| crystal | system | theory | remark | result |
|---|---|---|---|---|
| hexafluoroacetylacetone (enol) adsorbed on bare Ru(0001) | molecular adsorption, coverage 0.99 nm⁻² | vdW-DF2 | the same calculation in r2SCAN+rVV10 missed its lab check | adsorption energy (negative if bound) -1.12 eV |
| SiBr₂Cl₂ adspecies on the Si termination of Mo₅Si₃(110) | - | RPBE//rev-vdW-DF2 | the same calculation in rev-vdW-DF2 missed its lab check | adsorption energy (negative if bound) 0.26 eV; formation energy (against HCl(g), SiH4(g), HBr(g) and H2(g)) -2.42 eV |
| Si₂Cl₆ on 4H-SiC(0001) terminated by one OH group per surface Si atom | molecular adsorption, coverage 1.02 nm⁻² | ωB97M-V//r2SCAN+rVV10 | not checked against measurements; an idealized termination | adsorption energy (negative if bound) -0.57 eV |
| MeSH adsorbed on Si(100)-(2×1), with one H on each dimer atom | molecular adsorption, coverage 0.85 nm⁻² | RPBE-D3//r2SCAN+rVV10 | not checked against measurements | adsorption energy (negative if bound) -0.25 eV |
| CH3CH(CH3)OH adsorbed on W(110) | - | RPBE//rev-vdW-DF2 | the same calculation in rev-vdW-DF2 missed its lab check | adsorption energy (negative if bound) -0.25 eV; formation energy (against CH4(g), H2O(g) and H2(g)) 2.34 eV |
| CpH adsorbed on Ni/Si-terminated NiSi(111) | - | RPBE//rev-vdW-DF2 | the same calculation in rev-vdW-DF2 missed its lab check | adsorption energy (negative if bound) -0.78 eV; formation energy (against CH4(g) and H2(g)) 5.72 eV |
| BF₃ adsorbed on the Rh (211) facet | - | RPBE//rev-vdW-DF2 | the same calculation in rev-vdW-DF2 missed its lab check | adsorption energy (negative if bound) 0.11 eV; formation energy (against HF(g), BH3(g) and H2(g)) -3.69 eV |
| AlMe2Cl adsorbed on hydroxylated monoclinic HfO2(-111), with 2.3 terminal OH, 2.3 bridging OH and 2.3 H2O per nm² | molecular adsorption, coverage 0.76 nm⁻² | ωB97M-V//r2SCAN+rVV10 | not checked against measurements; counts from the monomer, though the vapour can be largely dimers; a bond of the surface opens | adsorption energy (negative if bound) -2.27 eV |
| adsorbed HfCl₄ on bare Ir(111) | molecular adsorption, coverage 0.98 nm⁻² | r2SCAN+rVV10 | this method missed its lab check | adsorption energy (negative if bound) -2.28 eV |
| Ru(EtCp)2 adsorbed on bare Ti(0001) | molecular adsorption, coverage 0.84 nm⁻² | r2SCAN+rVV10 | this method missed its lab check; partly dissociated, with a bond stretched by over 18%; may include a change of the slab's magnetic state; the slab's magnetism is unchecked; the slab's magnetism is probably much exaggerated; at best metastable, as a reacted form is lower in r2SCAN+rVV10 | adsorption energy (negative if bound) -3.88 eV |
| H2S adsorbed on amorphous InGaZnO4 with 6.9 OH per nm² | coverage 0.86 per nm², intact | RPA@PBEsol//r2SCAN+rVV10 | not checked against measurements; one small patch, and a learned potential made the glass; the surface is metastable, as it has a lower form; at best metastable, as a reacted form is lower in r2SCAN+rVV10 | adsorption energy (negative if bound) -0.34 eV |
| BuSH adsorbed on diamond(100)-(2×1), with one H on each dimer atom | molecular adsorption, coverage 0.99 nm⁻² | RPBE-D3//r2SCAN+rVV10 | not checked against measurements | adsorption energy (negative if bound) -0.46 eV |
| MoCl₅ + bare siloxane-terminated α-quartz SiO₂(0001) system | molecular adsorption, coverage 0.70 nm⁻² | r2SCAN+rVV10 | not checked against measurements | adsorption energy (negative if bound) -0.43 eV |
| AlH₂(N(CH₃)₂) on Mo(110) | - | rev-vdW-DF2 | this method missed its lab check | adsorption energy (negative if bound) -3.18 eV; formation energy (against Al(s), CH4(g), NH3(g) and H2(g)) -0.81 eV |
| NiCp2 adsorbed on bare anatase TiO2(101) | molecular adsorption, coverage 0.86 nm⁻² | r2SCAN+rVV10 | not checked against measurements; the gap nearly closes, so it's sensitive to the cell and method | adsorption energy (negative if bound) -0.76 eV |
| TiCl₄ on hydroxylated m-ZrO₂(1̄11) (2.3 terminal OH, 2.3 bridging OH, 2.3 H₂O per nm²) | molecular adsorption, coverage 0.75 nm⁻² | RPBE-D3//r2SCAN+rVV10 | not checked against measurements; partly dissociated, with a bond stretched by over 18%; a bond of the surface opens | adsorption energy (negative if bound) -1.71 eV |